Calculated properties

HSE06+BSE run on CsKBe2Br6 (space group Cm), +1.5% biaxial strain in the (100) plane, other dimensions held finished: lowest direct exciton binding energy = 0.723 eV, energy of the first bright exciton = 4.974 eV, 589 nm refractive index with excitonic contributions included = 1.845
LDA run on TaNb2VN4 (space group P3m1, No. 156) finished: density of states within about 0.2 eV of the Fermi energy = 0.141 states/eV per atom
PBEsol run on Hf2TiRh (space group P4/mmm) (remark: without LO-TO splitting) finished: ω_max(Γ) = 237 cm-1
PBEsol run on Sc2TaTi3Fe6 (space group I4mm, No. 107) finished: incompressibility = 186 GPa
GW (G0W0 from PBEsol) run on CsK2In2I5 (space group C2/m) finished: computed energy gap = 3.30 eV
r2SCAN run on Tl2H2IBr3 (space group Fmm2) finished: orientationally averaged electronic relative permittivity εr,∞ = 4.295, orientationally averaged refractive index in the long-wavelength limit = 2.072
PBEsol run on Y2Si3N6 (space group C2/m, No. 12) finished: static dielectric constant κ = 28.3
PBEsol run on K2SrTa2O7 (space group I4/mmm, No. 139), under 9 GPa (remark: without LO-TO splitting) finished: ω_max(Γ) = 836 cm-1
r2SCAN run on delta′-NbN (space group P63/mmc, No. 194) finished: E_f = -1.36 eV per atom; vs experimental value: NbN (phase not stated): formation enthalpy = -59 kcal/mol, or -1.28 eV/atom (298 K)
PBEsol run on SnGe4SSe4 (space group R3m) finished: lowest optical phonon frequency at Γ (imaginary shown as negative) = 45.65 cm-1
BEEF-vdW run on BaLa2Ni (space group R3m) finished: atomic volume = 38.3 A^3/atom
SCAN run on ordered CuGa0.25Al0.75 (space group P4/mmm, No. 123) finished: density of states within about 0.2 eV of the Fermi energy = 0.255 states/eV per atom